Simulation summary

band alignment (HSE06, as a correction to r2SCAN+rVV10) run on double perovskite Cs2NaScF6, (111) face (remark: about 1.0 eV more on a face of like energy) finished: limiting overpotential available for splitting neutral water on the most stable crystal face at the HSE06 level = 2.73 eV
band alignment (HSE06, as a correction to r2SCAN+rVV10) run on chalcopyrite LiGaTe2 [I-42d], (110) surface (remark: about 0.3 eV less on a face of like energy) finished: limiting overpotential available for splitting neutral water on the most stable crystal face at the HSE06 level = 0.63 eV